Simulation summary

Q: What does DFT-LDA give for vanadium at the hafnium position (site 1 of 3) in Hf3TaNb2N6 (P3m1, No. 156) (1-in-12 replacement)?
A: The energy of substitution is 1.52 eV.

Task: estimate the GGA-PBEsol result for manganese at the titanium position in TiW (Cmmm, No. 65) (1-in-16 replacement).
Answer: energy of substitution -0.27 eV

Q: What does PET-OMat-S (machine-learned potential) give for germanium at the antimony position in SrZn2Sb2 (P-3m1, No. 164) (1-in-12 replacement)?
A: The energy of substitution is 0.64 eV.

Task: estimate the GGA-PBEsol result for germanium at the silicon position (site 1 of 2) in NaSi (sodium monosilicide) (C2/c, No. 15) (1-in-16 replacement) (remark: doubtful).
Answer: energy of substitution -0.22 eV

Q: What does DFT-LDA give for vanadium at the zirconium position (8-fold site) in Zr3GeO8 (I-42m, No. 121) (1-in-6 replacement) (remark: doubtful: it includes the strain energy of another functional's geometry)?
A: The energy of substitution is 5.09 eV.

Task: estimate the r²SCAN result for ruthenium at the niobium position in VNbAs2Cl2 (P2/m, No. 10) (1-in-4 replacement) (remark: doubtful: it includes the strain energy of another functional's geometry).
Answer: energy of substitution 2.55 eV

Q: What does GGA-PBEsol give for aluminum at the germanium position (site 5 of 15) in SnGe15 (P3m1, No. 156) (1-in-45 replacement)?
A: The energy of substitution is 0.26 eV.

Task: estimate the LAK result for sulfur at the selenium position (site 3 of 4) in HfSn3Se8 (P2/m, No. 10) (1-in-16 replacement) (remark: doubtful: it includes the strain energy of another functional's geometry).
Answer: energy of substitution -0.25 eV

Task: estimate the DFT-LDA result for iron at the manganese position in MnS (manganese monosulfide) (R-3m, No. 166) (1-in-14 replacement) (remark: doubtful: it includes the strain energy of another functional's geometry).
Answer: energy of substitution 0.50 eV

Task: estimate the PBE+D3(BJ) result for bismuth at the sulfur position in Hf2SSe3 (P3m1, No. 156) (1-in-4 replacement).
Answer: energy of substitution 3.36 eV

Q: What does PET-OMAD-S (machine-learned potential) give for N substituting for P (next to 4 Ga) in Ga3AlP4 (Amm2) (1 in 16)?
A: The energy of substitution is 0.70 eV.

Q: What does PET-OMAD-S (machine-learned potential) give for bismuth at the selenium position (next to 3 Ta) in TaMoSe4 (P-6m2, No. 187) (1-in-16 replacement) (remark: doubtful: it includes the strain energy of another functional's geometry)?
A: The energy of substitution is 1.91 eV.